Simulation summary

| Formula | Space group | System | Theory | Result | experiment |
|---|---|---|---|---|---|
| HGaO2 | #160 | - | r2SCAN | calculated density 4.846 g/cm3; average distance from each atom to its closest neighbor 1.381 Å; a 2.993 Å; Ga-site bond length averaged over the 6 nearest neighbours 1.997 Å | HGaO2 (orthorhombic, Pnma): density 5.2 g/cm³ |
| Zr5RuAl4 | #123 | - | r2SCAN | calculated density 5.812 g/cm3; average distance from each atom to its closest neighbor 2.930 Å; a 3.086 Å; cell length c 19.95 Å; average distance from the Zr site to the atoms in its nearest-neighbour shell 3.042 Å | - |
| MoCu3Al2 | P4/mmm | - | r2SCAN | calculated density 7.249 g/cm3; average distance from each atom to its closest neighbor 2.546 Å; a 2.785 Å; cell length c 10.06 Å; average distance from the Cu site to the atoms in its nearest-neighbour shell 2.706 Å | - |
| Nb5RuCN5 | #156 | - | r2SCAN | calculated density 8.245 g/cm3; average distance from each atom to its closest neighbor 2.198 Å; a 2.974 Å; cell length c 17.03 Å; Ru-site bond length averaged over the 6 nearest neighbours 2.266 Å | - |
| LiPbP | P4/nmm | - | PBEsol | calculated density 6.806 g/cm3; average distance from each atom to its closest neighbor 2.678 Å; a 4.315 Å; cell length c 6.424 Å; P-site bond length averaged over the 9 nearest neighbours 2.862 Å | - |
| MgRh2In | P4/mmm | - | r2SCAN | calculated density 9.184 g/cm3; average distance from each atom to its closest neighbor 2.726 Å; a 4.437 Å; cell length c 3.169 Å; Rh-site bond length averaged over the 8 nearest neighbours 2.726 Å | - |
| Ir3WO8 | Immm | - | r2SCAN | calculated density 11.32 g/cm3; average distance from each atom to its closest neighbor 1.961 Å; a 6.296 Å; b-axis lattice constant 6.393 Å; cell length c 6.474 Å; average bond length from Ir to its 6 closest atoms 2.009 Å | - |
| V2CAsP | #10 | - | rVV10 | calculated density 5.589 g/cm3; average distance from each atom to its closest neighbor 2.237 Å; a 5.282 Å; b-axis lattice constant 3.104 Å; cell length c 8.099 Å; β angle of the conventional unit cell 100.4 ° | - |
| Co2HfGa | #123 | - | r2SCAN | calculated density 11.35 g/cm3; average distance from each atom to its closest neighbor 2.604 Å; average bond length from Ga to its 8 closest atoms 2.604 Å; average bond length from Hf to its 8 closest atoms 2.604 Å | - |
| BaSeI | #71 | - | r2SCAN | calculated density 4.561 g/cm3; average distance from each atom to its closest neighbor 3.090 Å; a 4.676 Å; b-axis lattice constant 6.824 Å; cell length c 15.66 Å; average distance from the Se site to the atoms in its nearest-neighbour shell 2.398 Å | - |
| LaAu5 | P4/mmm | - | r2SCAN | calculated density 15.11 g/cm3; average distance from each atom to its closest neighbor 2.900 Å; a 3.608 Å; cell length c 9.489 Å; La-site bond length averaged over the 10 nearest neighbours 3.211 Å | - |
| MgAuZn | #6 | - | PBEsol | calculated density 9.739 g/cm3; average distance from each atom to its closest neighbor 2.788 Å; a 4.017 Å; b-axis lattice constant 3.924 Å; cell length c 6.511 Å; β angle of the conventional unit cell 107.8 ° | - |
| BeZnCd2SeTe3 | #38 | - | HSE06 | calculated density 5.518 g/cm3; average distance from each atom to its closest neighbor 2.525 Å; a 4.278 Å; b-axis lattice constant 8.607 Å; cell length c 12.44 Å; average bond length from Be to its 4 closest atoms 2.484 Å | - |
| Cs3KH4O4 | P1 | - | r2SCAN | calculated density 3.971 g/cm3; average distance from each atom to its closest neighbor 1.592 Å; a 5.999 Å; b-axis lattice constant 6.161 Å; cell length c 6.174 Å; average bond length from K to its 9 closest atoms 2.912 Å | - |
| BaSe2O6 | #146 | - | rVV10 | calculated density 3.012 g/cm3; average distance from each atom to its closest neighbor 1.784 Å; a 6.462 Å; cell length c 17.89 Å; average bond length from Se to its 3 closest atoms 1.670 Å | - |
| Pd2Cd5Cu | #65 | - | r2SCAN | calculated density 9.956 g/cm3; average distance from each atom to its closest neighbor 2.855 Å; a 5.986 Å; b-axis lattice constant 7.703 Å; cell length c 6.065 Å; Cu-site bond length averaged over the 12 nearest neighbours 2.896 Å | - |
| Ba2H2BrI | #99 | - | r2SCAN | calculated density 4.824 g/cm3; average distance from each atom to its closest neighbor 2.949 Å; a 4.622 Å; cell length c 7.791 Å; Ba-site bond length averaged over the 4 nearest neighbours 2.698 Å | - |
| NaRhSe2 | P-3m1 | - | r2SCAN | calculated density 5.787 g/cm3; average distance from each atom to its closest neighbor 2.636 Å; a 3.781 Å; cell length c 6.577 Å; Na-site bond length averaged over the 8 nearest neighbours 3.057 Å | - |
| PtGeS | P213 | - | r2SCAN | calculated density 9.690 g/cm3; average distance from each atom to its closest neighbor 2.375 Å; a 5.901 Å; average bond length from S to its 4 closest atoms 2.436 Å | - |
| Mg6AlSn | #38 | - | r2SCAN | calculated density 2.792 g/cm3; average distance from each atom to its closest neighbor 3.083 Å | - |
| L12 CrPd3 | #221 | -1% [001] uniaxial strain | r2SCAN | calculated density 10.46 g/cm3; average distance from each atom to its closest neighbor 2.745 Å; shortest Pd–X distance (X in the first shell) 2.745 Å; longest Pd–X distance (X = first-shell neighbor) 2.765 Å; mean lateral strain ε_lat 0.414 % | - |
| Cu2InScO4 | #10 | - | r2SCAN | calculated density 5.463 g/cm3; average distance from each atom to its closest neighbor 1.912 Å; a 5.675 Å; b-axis lattice constant 3.268 Å; cell length c 6.043 Å; β angle of the conventional unit cell 107.9 ° | - |
| HfIn2 | #123 | - | r2SCAN | calculated density 9.630 g/cm3; average distance from each atom to its closest neighbor 2.951 Å; a 3.107 Å; cell length c 7.291 Å; Hf-site bond length averaged over the 12 nearest neighbours 3.113 Å | - |
| CuAu2Zn3 | #123 | - | r2SCAN | calculated density 12.41 g/cm3; average distance from each atom to its closest neighbor 2.640 Å; a 3.092 Å; cell length c 9.145 Å; Cu-site bond length averaged over the 8 nearest neighbours 2.561 Å | - |
| NbAl | #8 | - | r2SCAN | calculated density 5.944 g/cm3; average distance from each atom to its closest neighbor 2.775 Å; a 9.631 Å; b-axis lattice constant 3.699 Å; cell length c 5.901 Å; β angle of the conventional unit cell 107.1 ° | - |
| MgTiRhIn | #216 | - | r2SCAN | calculated density 7.241 g/cm3; average distance from each atom to its closest neighbor 2.784 Å; a 6.431 Å; In-site bond length averaged over the 8 nearest neighbours 2.784 Å | - |
| SrCaMg4Si2Sn2 | Amm2 | - | r2SCAN | calculated density 3.485 g/cm3; average distance from each atom to its closest neighbor 2.845 Å; a 6.468 Å; b-axis lattice constant 6.472 Å; cell length c 11.80 Å; Si-site bond length averaged over the 5 nearest neighbours 2.711 Å | - |
| Cd3Zn2Se2Te3 | #160 | - | r2SCAN | calculated density 5.580 g/cm3; average distance from each atom to its closest neighbor 2.664 Å; a 4.383 Å; cell length c 54.12 Å; Zn-site bond length averaged over the 4 nearest neighbours 2.641 Å | - |
| YInSb2S8 | #12 | - | r2SCAN+D3(BJ) | calculated density 4.114 g/cm3; average distance from each atom to its closest neighbor 2.551 Å; a 11.78 Å; b-axis lattice constant 7.400 Å; cell length c 8.774 Å; β angle of the conventional unit cell 132.0 ° | - |
| HfZrZn | #194 | - | r2SCAN | calculated density 9.472 g/cm3; average distance from each atom to its closest neighbor 2.829 Å; a 4.794 Å; cell length c 5.902 Å; Zn-site bond length averaged over the 11 nearest neighbours 3.002 Å | - |
| VNb5N3 | Cm | - | r2SCAN | calculated density 7.926 g/cm3; average distance from each atom to its closest neighbor 2.099 Å; a 5.222 Å; b-axis lattice constant 9.099 Å; cell length c 4.918 Å; β angle of the conventional unit cell 91.49 ° | - |
| W2CrSi2C5 | #156 | - | r2SCAN | calculated density 7.738 g/cm3; average distance from each atom to its closest neighbor 1.931 Å; a 3.105 Å; cell length c 13.77 Å; Cr-site bond length averaged over the 4 nearest neighbours 1.925 Å | - |